According to LAK on r2SCAN geometries, an O atom (bonded to 1 In and 2 Ga at 1.84 to 2.15 Å) in a-InGaZnO₄ model prepared by cooling at 3 K/ps (no defects, quench #5) (remark: such values missed their lab check; a learned potential made the glass) has a quadrupole coupling C_Q of ¹⁷O of 1.80 MHz.